{"compound": "cubic tantalum (Ta)", "space_group": "Im3̄m, No. 229", "system": "Nb substituting for Ta at a ⟨100⟩ edge dislocation, Burgers vector b = ⟨100⟩, ξ = ⟨011⟩, glide on (011), linear defect density of 1 per 9.3 Å", "method": "DFT-PBEsol", "Nb nearest-neighbour distance in bulk [Å]": 2.83, "q_Löwdin(Nb), bulk [e]": 0.04}